| Crystal | Space group | Theory | Result |
|---|---|---|---|
| Ir-Pd-In compound IrPd4In5 | P4/mmm | r2SCAN | interband ε2 (0.5 eV) 51; interband ε2 (0.75 eV) 22; interband ε2 (1 eV) 15; interband ε2 (1.25 eV) 7.9; interband ε2 (1.5 eV) 6.2; interband ε2 (2 eV) 8.3 |
| YbSi2O2N2 | P1 | r2SCAN | electron density of states mass 0.62 m_e; effective density of conduction states at 300 K 1.2e+19 per cm³; distance to the next conduction band 1.25 eV; distance to the next valence band 0.01 eV |
| Mg-Co-In compound Mg6Co2In | Immm | r2SCAN | resistivity times mean free path along worst axis 24.3 ×10⁻¹⁶ Ω m²; spin polarisation of current 76 % |
| Y6Ag2In | Immm | r2SCAN | states at the Fermi level 0.91 per eV per atom |